Computed values

When a (010)-oriented Na2CdSnS4 surface (Pmn21, No. 31) is calculated with r²SCAN+rVV10, the E_surf is 0.30 J/m².
We ran r2SCAN meta-GGA on the (101) surface of Be2Si9S20 (I-42m) and found that its E_surf is 0.08 J/m².
We ran r2SCAN meta-GGA on a (001)-oriented HfNb2Cu surface (P4/nmm, No. 129) and found that its E_surf is 2.03 J/m².
When the (100) surface of Cd7SiAs6 (P213) is calculated with r²SCAN+rVV10, the E_surf is 0.65 J/m².
When a (310)-oriented Mg4V6N12Te surface (I-43m, No. 217) is calculated with r2SCAN meta-GGA (remark: may be polar), the E_surf is 1.53 J/m².
When a (110)-oriented Na2CaCrRe2B6P12 surface (Cm, No. 8) (spin-paired calculation) is calculated with r2SCAN meta-GGA (remark: may be polar), the E_surf is 1.71 J/m².
We ran r2SCAN meta-GGA on the (111) surface of HfTiO4 (Pca21) and found that its E_surf is 1.19 J/m².
We ran r²SCAN+rVV10 on the (12-32) surface of Tl3AsS3 (R3m) and found that its E_surf is 0.35 J/m².